tetragonal Ca10MgCd (I4/mmm)
functional: PET-OMat-S (machine-learned potential)
formation energy: -0.1 eV per atom

monoclinic BaSr5SSe3Te2 (Cm)
functional: HSE06
formation energy: -2.1 eV per atom

Rb2Na4Ag2SO3 (Pm)
functional: LDA
formation energy: -1.2 eV per atom

trigonal PtAg2CuAl4 (P3m1)
functional: LDA
formation energy: -0.4 eV per atom